Crystal & Symmetry & Method & Volume [Å³ per atom] \\
\hline
orthorhombic Co$_{2}$Fe$_{3}$ & Fmmm, No. 69 & DFT-PBEsol & 10.9 \\